[PBEsol] rock-salt gallium telluride, +1.5% biaxial strain parallel to (001): electronic DOS in a window of about ±0.2 eV centered on the Fermi energy = 0.407 states/eV per atom, mean Fermi velocity ⟨vF⟩ = 11.13 10⁵ m/s, strain energy Es = 3.260 meV/atom, average in-plane stress (tensile positive) = 1.598 GPa
[LDA] Au3In (space group Pm-3m, No. 221) (remark: without LO-TO splitting): highest-frequency Γ mode without LO–TO splitting = 161 cm-1
[HSE06] Au4CaSb2 (space group R-3m, No. 166) (remark: doubtful: it includes the strain energy of another functional's geometry): formation enthalpy = -0.33 eV/atom
[PET-MAD-S 1.6 (machine-learned potential)] VP2 (space group C2/m), +0.8% uniaxial strain along [001] (remark: without LO-TO splitting): highest-frequency Γ mode without LO–TO splitting = 421 cm-1
[PET-MAD-S 1.6 (machine-learned potential)] CaHfSe3 (space group P-1) (remark: without LO-TO splitting): highest-frequency Γ mode without LO–TO splitting = 226 cm-1
[r2SCAN] InGa3NAs3 (space group Pm, No. 6), under biaxial strain of +3% in the (010) plane, other dimensions fixed: electronic DOS in a window of about ±0.2 eV centered on the Fermi energy = 0.045 states/eV per atom, strain energy Es = 22.20 meV/atom, average in-plane stress (tensile positive) = 5.340 GPa
[PBEsol] Mo3RhPt2 (space group P4/mmm, No. 123): electronic DOS in a window of about ±0.2 eV centered on the Fermi energy = 0.729 states/eV per atom, modulus of rigidity (Hill average) = 165.4 GPa, E_VRH = 419.6 GPa, C11 = 615.0 GPa, C12 = 91.26 GPa, C13 = 201.2 GPa
[SevenNet-0 (machine-learned potential)] TlInPd2F6 (space group Fm-3m, No. 225): volume per atom = 16.2 A^3/atom
[PBEsol] ZnGePAs (space group R3m, No. 160), P = 2 GPa (remark: without LO-TO splitting): highest-frequency Γ mode without LO–TO splitting = 378 cm-1
[PBEsol] RbIBr2 (rubidium dibromoiodide) (space group P6_3/mmc, No. 194): volume per atom = 53.2 A^3/atom
[MS2] MgHgS2 (space group P3m1, No. 156): mh* (harmonic average over directions) = 0.336 m_e
[HISS] TaPt (space group P4/mmm): electronic DOS in a window of about ±0.2 eV centered on the Fermi energy = 0.347 states/eV per atom, mean Fermi velocity ⟨vF⟩ = 8.531 10⁵ m/s, modulus of rigidity (Hill average) = 144.6 GPa, E_VRH = 370.5 GPa, C11 = 565.5 GPa, C12 = 98.51 GPa